Calculated properties

Within LC-ωPBE, a Si dangling bond (backed by three Si, a centre of the Pb family) near the interface of SiO2 on strained Si0.75Ge0.25(110), lattice-matched in-plane to Si (0.9 Å into the Si0.75Ge0.25 from interface 1, total charge 0, reaction: Si• + HCl → Si-Cl + H) (remark: one path at one site in one model; the released atom ends up bonded, not free; not checked against measurements) is found to have an Ea,fwd of 0.38 eV.
Within B3LYP-D4/C-PCM with no outer waters, the monoanion [CrCl2(OH)2(H2O)2]⁻ in water solution (geometry: octahedral, multiplicity: 4) is found to have a highest vibrational wavenumber in the harmonic approximation of 3813 cm-1.
Within rev-vdW-DF2, an adatom of Co on free-standing monolayer 2H-WS2 (remark: not checked against measurements) is found to have a neutral formation energy referenced to hcp Co of 2.66 eV.
solid Os(C7H8)(C6H8) (C7H8 has SMILES Cc1ccccc1, C6H8 has SMILES C1=CCCC=C1) (hypothetical P-1 molecular crystal with 2 formula units in the primitive cell, packing taken from the Ru analog) was studied in PBE0-D4//rev-vdW-DF2 (remark: the same calculation in rev-vdW-DF2 missed its lab check on differences between like compounds), where its static sublimation energy without vibrational contributions equals 94.0 kJ mol⁻¹, its sublimation enthalpy ΔH_sub at 298 K equals 88.4 kJ mol⁻¹ and its dispersion component (D4) of the static energy of sublimation equals 106.4 kJ mol⁻¹.
Within optB88-vdW//r2SCAN+rVV10, the reaction O-H* + Ru(tmm)(CO)3 → O-Ru(CO)3(tmm·H)* (Ru(tmm)(CO)3 = tricarbonyl(trimethylenemethane)ruthenium) at a full inhibitor layer of 3-hexyne (bound by hexyne + H* → C6H11*; 2.7 per nm²), less one molecule per cell, on a-MoO3 with 4.1 OH/nm² (Mo native oxide model) (1.46 nm² supercell) (remark: not checked against measurements; a surface atom is drawn up, over an unknown barrier; one patch of a glass that a learned potential made) is found to have a reaction energy to the adsorbed products, relative to the separated reactants of -0.59 eV.
A surface O atom (bonded to Si, and to W of the adsorbate; 0.1 Å above the adsorbate-free surface's top heavy atom) beside the adsorbed product of the step O-WF5* + NH3 → O-WF4(NH2)* + HF (earlier: WF6 binds at O-H and loses F as HF) on α-cristobalite SiO2(101) with 4.9 single silanols per nm² (coverage 0.61 per nm²) was studied in r2SCAN+rVV10 (remark: the product may have lower forms), where its length of the O–Si bond equals 1.65 angstrom and its d(O–W_ads) equals 1.83 angstrom.
Within transition-state theory on rev-vdW-DF2//r2SCAN+rVV10, the reaction O-H* + Ru(tmm)(CO)3 → O-Ru(CO)3(tmm·H)* (Ru(tmm)(CO)3 = tricarbonyl(trimethylenemethane)ruthenium) at a full inhibitor layer of (dimethylamino)trimethylsilane (bound by SiMe3(NMe2) + H* → SiC3H9* + C2H7N; 2.7 per nm²), less one molecule per cell, on amorphous WO3 slab with a surface OH density of 4.1 per nm², modeling the native oxide on tungsten (1.46 nm² periodic slab, gas held at 10 Pa) (remark: not checked against measurements; a higher saddle may lie on the way; no saddle was found; one patch of a glass that a learned potential made; the product can fall back, so it assumes a further step that takes 1 s; the products lie above the transition state; with estimated vibrations) is found to have a log10 of the net turnover frequency in s⁻¹ at 150 °C, neglecting competing reactions of -32.0, a log10 of the net turnover frequency in s⁻¹ at 250 °C, neglecting competing reactions of -28.6 and a log10 of the net turnover frequency in s⁻¹ at 350 °C, neglecting competing reactions of -26.2.
A Zn atom (bonded to 4 O at 1.96 to 2.03 Å) (the higher in coupling of 2 such) in a-GaZnO (Ga:Zn = 1:5) (quenched sample no. 1, free of defects) was studied in HSE06 on r2SCAN geometries (remark: such values missed their lab check; a learned potential made the glass), where its C_Q(⁶⁷Zn) equals 43.9 MHz.